DFT-r2SCAN run on a-InGaZnO4 (low density, 5.24 g/cc), O atom (bonded to 1 In and 2 Ga at 1.82 to 2.24 Å), defect-free, quenched sample 6 (remark: such values missed their lab check; a learned potential made the glass) finished: quadrupole coupling C_Q of ¹⁷O = 5.06 MHz, field-gradient asymmetry η = 0.65
ωB97M-V//r²SCAN+rVV10 run on LaCl3(10-10), reaction LaH3* → La vacancy + LaH3(g) at a top La atom (originally bonded to 8 Cl), 1.96 nm² cell (remark: not checked against measurements) finished: desorption energy of the etch product = 5.83 eV
ωB97M-V//ωB97X-D3(BJ) run on the gas-phase ion-pair formation e⁻ + InEt(hmds) → InEt⁺ + hmds⁻ + e⁻, hmds: bis(trimethylsilyl)amido (remark: not checked against measurements) finished: thermochemical threshold energy at 0 K = 6.48 eV
rev-vdW-DF2//r²SCAN+rVV10 run on C2H4 adsorbed on low-cristobalite SiO2(101) with a surface Si–CH3 density of 4.9 nm⁻², coverage 0.61 per nm², intact (remark: not checked against measurements) finished: adsorption energy (negative if bound) = -0.17 eV
RPBE//rev-vdW-DF2 run on CH2CCH adsorbed on Cu(111) (remark: the same calculation in rev-vdW-DF2 missed its lab check) finished: formation energy (against CH4(g) and H2(g)) = 5.51 eV
ωB97X-D3(BJ) run on gaseous InClBr, name: bromochloroindium finished: In-Cl distance = 2.338 Å, In-Br distance = 2.472 Å, Br-In-Cl angle = 119 degrees
transition-state theory on optB88-vdW//r²SCAN+rVV10 run on Ru(0001) surface covered by disordered RuO2 with 3.8 OH/nm² (Ru native-oxide model), reaction Ru(tmm)(CO)3 → Ru(tmm)(CO)2* + CO (Ru(tmm)(CO)3 = tricarbonyl(trimethylenemethane)ruthenium) at a full inhibitor layer of butanethiol (bound by BuSH + OH* → C4H9S* + H2O; 3.8 per nm²), 1.57 nm² cell, gas at 10 Pa (remark: not checked against measurements; a higher saddle may lie on the way; from a constrained structure, not a true saddle; its electronic state is in doubt; one patch of a glass that a learned potential made; other bonds change too; the true top may be higher; with estimated vibrations) finished: log10 of the net rate per site in s⁻¹, ignoring competing reactions (150 °C) = -29.8, log10 of the net rate per site in s⁻¹, ignoring competing reactions (250 °C) = -24.4, log10 of the net rate per site in s⁻¹, ignoring competing reactions (350 °C) = -20.6
rev-vdW-DF2 run on Me-amd adsorbed on Ru(0001) precovered with 9.8 O per nm², 1.02 nm² cell, Me-amd: N,N'-dimethylacetamidinate finished: net Bader charge on the adsorbate = -0.10 e, work function change on adsorption = -1.75 eV, highest harmonic wavenumber of the adsorbate = 3061 cm-1
r²SCAN+rVV10 run on pseudomorphic Zn/Au(111) finished: biaxial misfit strain (positive if stretched) (against its own hcp (0001)) = 11.8 %, biaxial misfit strain (positive if stretched) (against fcc (111) at the same volume per atom) = 6.6 %
r²SCAN+rVV10 run on (2×1) reconstruction of clean Si(001), band of the antisymmetric Si-Cl stretch of Cl bonded to Si (one mode per cell) at the reacting site after the step SiH2Cl2(g) → SiHCl2* + H* (at the two atoms of one dimer (bare Ge and bare Ge)), 2.4 nm² cell (remark: the product may have lower forms) finished: mean length of the stretching bonds = 2.049 Å, Cartesian force constant between the bond's two atoms (along the bond) = 14.9 eV/Å², share of the named motion in the band = 71 %
r²SCAN+rVV10 on r²SCAN geometries run on an extra Ir atom in amorphous Al2O3, charge +2, Fermi level at mid-gap, mean over cells' lowest sites (remark: not checked against measurements; a learned potential made the glass; the glass settled further in some cells) finished: solution energy (against bulk Ir) = 4.72 eV, solution energy (against a free Ir atom) = -2.86 eV
ωB97X-D3(BJ) run on gaseous Al(SiH3)Cl⁻, singlet, anion of: chloro(silyl)aluminium finished: Hirshfeld charge on the Al atom = -0.18 e, Hirshfeld charge on the silyl ligand = -0.43 e, Hirshfeld charge on the Cl atom = -0.40 e
BEEF-vdW on rescaled rev-vdW-DF2 geometries run on Al in place of one Si atom 4.5 Å below the Si-terminated hexagonal MoSi2(10-11) surface (remark: the same calculation in rev-vdW-DF2 missed its lab check on pure metals) finished: substitution energy (Al taken from solid Al, Si returned to solid Si) = 0.08 eV
rev-vdW-DF2 run on solid Al2(tBu)4(CH5N2)2 (CH5N2 has SMILES C[N-]N), molecular crystal, space group P21/c, 2 formula units per primitive cell, an ordered model of a disordered crystal finished: density = 1.055 g/cm³, lattice constant along the unique axis = 11.946 Å
r²SCAN+rVV10 run on m-phase ZrO2 (P21/c) containing aluminum at 9.38% and vanadium at 9.38% of all cations, stress-free, one quasi-random Zr26Al3V3O64 cell (remark: not checked against measurements; the polar phase is strongly distorted) finished: energy relative to the polar Pca21 phase = -41.3 meV per formula unit
transition-state theory on rev-vdW-DF2//r²SCAN+rVV10 run on a-HfO2 with an OH site density of 6.7 sites/nm², butyltrihydroxysilane adsorbed, 1.19 nm² cell, gas at 10 Pa (remark: not checked against measurements; one patch of a glass that a learned potential made) finished: log10 of the equilibrium fractional coverage by the intact molecule, ignoring reactions (250 °C) = -1.2